In4Mg4La5 (I4/m, tetragonal)
functional: DFT-r2SCAN
net spin moment: 0.20 μ_B/atom